DFT results

CuS$_2$ [Pa$\bar{3}$, cubic] | r²SCAN | shear modulus: 37 GPa | Young's modulus: 98 GPa